{"formula": "Ti₆CN₂", "sg": "P4₂/mnm, No. 136", "case": "(001) facet, 13.7 Å slab", "xc": "DFT (r2SCAN)", "nearest-neighbor distance averaged over all atoms [Å]": 2.031, "slab thickness between the outermost nuclei [Å]": 12.05, "shortest nearest-neighbor distance [Å]": 1.905}
{"formula": "VNiGa₂", "sg": "P4/mmm, No. 123", "case": "(110) facet, 7.7 Å slab", "xc": "DFT (r2SCAN)", "nearest-neighbor distance averaged over all atoms [Å]": 2.468, "slab thickness between the outermost nuclei [Å]": 6.066, "shortest nearest-neighbor distance [Å]": 2.410}
{"formula": "Ba₂Ag₂Sn", "sg": "C2/c, No. 15", "case": "(010) facet, 9.4 Å slab", "xc": "DFT (r2SCAN)", "nearest-neighbor distance averaged over all atoms [Å]": 3.020, "slab thickness between the outermost nuclei [Å]": 8.302, "shortest nearest-neighbor distance [Å]": 2.748}
{"formula": "HfRuCoAl", "sg": "F4̄3m, No. 216", "case": "(110) facet, 8.6 Å slab", "xc": "DFT (r2SCAN)", "nearest-neighbor distance averaged over all atoms [Å]": 2.570, "slab thickness between the outermost nuclei [Å]": 6.576, "shortest nearest-neighbor distance [Å]": 2.488}
{"formula": "Ti₃B₄", "sg": "Immm, No. 71", "case": "(010) facet, 4.8 Å slab", "xc": "DFT (r2SCAN)", "nearest-neighbor distance averaged over all atoms [Å]": 1.986, "slab thickness between the outermost nuclei [Å]": 3.256, "shortest nearest-neighbor distance [Å]": 1.746}
{"formula": "MnFe₄", "sg": "Fmmm, No. 69", "case": "(010) facet, 3.9 Å slab", "xc": "DFT-PBEsol", "remark": "doubtful", "nearest-neighbor distance averaged over all atoms [Å]": 2.342, "slab thickness between the outermost nuclei [Å]": 1.987, "shortest nearest-neighbor distance [Å]": 2.160}
{"formula": "MoPd2Si3", "sg": "Pmc21", "case": "(110) surface, 9.6 Å film", "xc": "DFT (r2SCAN)", "nearest-neighbor distance averaged over all atoms [Å]": 2.409, "slab thickness between the outermost nuclei [Å]": 9.669, "shortest nearest-neighbor distance [Å]": 2.347}
{"formula": "NdSeF", "sg": "P4/nmm", "case": "(100) surface, 6.0 Å film", "xc": "DFT-PBEsol", "nearest-neighbor distance averaged over all atoms [Å]": 2.562, "slab thickness between the outermost nuclei [Å]": 5.966, "shortest nearest-neighbor distance [Å]": 2.280}
{"formula": "ordered Ca₃Ga₀.₅Al₀.₅", "sg": "I4/mmm, No. 139", "case": "(100) facet, 13.1 Å slab", "xc": "DFT (r2SCAN)", "nearest-neighbor distance averaged over all atoms [Å]": 3.321, "slab thickness between the outermost nuclei [Å]": 10.77, "shortest nearest-neighbor distance [Å]": 3.111}
{"formula": "PdAu₃In₃Sn₃", "sg": "P3m1, No. 156", "case": "(112̄0) facet, 6.7 Å slab", "xc": "DFT (r2SCAN)", "nearest-neighbor distance averaged over all atoms [Å]": 2.748, "slab thickness between the outermost nuclei [Å]": 4.948, "shortest nearest-neighbor distance [Å]": 2.639}
{"formula": "Hf₃ZrTi₂S₄Se₈", "sg": "P1, No. 1", "xc": "r²SCAN+D3(BJ)", "remark": "doubtful: the cell may not be fully relaxed", "nearest-neighbor distance averaged over all atoms [Å]": 2.543}
{"formula": "ZrPbO4", "sg": "I41/a", "case": "(110) surface, 5.5 Å film", "xc": "hybrid DFT (HSE06)", "nearest-neighbor distance averaged over all atoms [Å]": 2.025, "slab thickness between the outermost nuclei [Å]": 4.795, "shortest nearest-neighbor distance [Å]": 1.916}
{"formula": "Ta5WMo4", "sg": "P4/mmm", "case": "(110) surface, 6.8 Å film", "xc": "DFT (r2SCAN)", "nearest-neighbor distance averaged over all atoms [Å]": 2.750, "slab thickness between the outermost nuclei [Å]": 4.515, "shortest nearest-neighbor distance [Å]": 2.733}
{"formula": "Nb₅V", "sg": "C2/m, No. 12", "case": "(010) facet, 6.8 Å slab", "xc": "DFT-PBEsol", "nearest-neighbor distance averaged over all atoms [Å]": 2.707, "slab thickness between the outermost nuclei [Å]": 4.436, "shortest nearest-neighbor distance [Å]": 2.669}
{"formula": "SrPtAs", "sg": "P-6m2", "case": "(11-20) surface, 6.4 Å film", "xc": "DFT (r2SCAN)", "nearest-neighbor distance averaged over all atoms [Å]": 2.675, "slab thickness between the outermost nuclei [Å]": 4.442, "shortest nearest-neighbor distance [Å]": 2.396}
{"formula": "ThCu₂P₂", "sg": "P3̄m1, No. 164", "case": "(112̄0) facet, 7.9 Å slab", "xc": "hybrid DFT (HSE06)", "nearest-neighbor distance averaged over all atoms [Å]": 2.423, "slab thickness between the outermost nuclei [Å]": 6.102, "shortest nearest-neighbor distance [Å]": 2.295}
{"formula": "CrB-type HfAl", "case": "(110) facet, 12.3 Å slab", "xc": "DFT (r2SCAN)", "nearest-neighbor distance averaged over all atoms [Å]": 2.726, "slab thickness between the outermost nuclei [Å]": 10.92, "shortest nearest-neighbor distance [Å]": 2.610}
{"formula": "Rh8Ni", "sg": "I4/mmm", "case": "(001) surface, 3.8 Å film", "xc": "DFT (r2SCAN)", "nearest-neighbor distance averaged over all atoms [Å]": 2.527, "slab thickness between the outermost nuclei [Å]": 1.750, "shortest nearest-neighbor distance [Å]": 2.503}
{"formula": "Ti₆Ni₂N", "sg": "C2/m, No. 12", "case": "(100) facet, 15.1 Å slab", "xc": "DFT (r2SCAN)", "nearest-neighbor distance averaged over all atoms [Å]": 2.225, "slab thickness between the outermost nuclei [Å]": 15.34, "shortest nearest-neighbor distance [Å]": 2.041}
{"formula": "CaRhP", "sg": "P213", "case": "(001) surface, 12.3 Å film", "xc": "DFT (r2SCAN)", "nearest-neighbor distance averaged over all atoms [Å]": 2.465, "slab thickness between the outermost nuclei [Å]": 11.26, "shortest nearest-neighbor distance [Å]": 2.196}
{"formula": "Rh₇Pt₂", "sg": "P3̄1m, No. 162", "case": "(0001) facet, 13.2 Å slab", "xc": "DFT (r2SCAN)", "nearest-neighbor distance averaged over all atoms [Å]": 2.680, "slab thickness between the outermost nuclei [Å]": 11.01, "shortest nearest-neighbor distance [Å]": 2.667}
{"formula": "V₉Ir", "sg": "C2/m, No. 12", "case": "(100) facet, 6.0 Å slab", "xc": "DFT-PBEsol", "nearest-neighbor distance averaged over all atoms [Å]": 2.460, "slab thickness between the outermost nuclei [Å]": 4.642, "shortest nearest-neighbor distance [Å]": 2.375}
{"formula": "NbOBr₂ (niobium oxydibromide)", "sg": "P1̄, No. 2", "case": "2D sheet, 2 ML", "xc": "r²SCAN+D3(BJ)", "nearest-neighbor distance averaged over all atoms [Å]": 2.227, "separation of the outermost nuclei along the surface normal [Å]": 10.99, "average spacing between neighboring layers [Å]": 6.776}
{"formula": "Na3BiO4", "sg": "P2/c", "case": "(110) surface, 8.5 Å film", "xc": "DFT (r2SCAN)", "nearest-neighbor distance averaged over all atoms [Å]": 2.148, "slab thickness between the outermost nuclei [Å]": 7.620, "shortest nearest-neighbor distance [Å]": 2.036}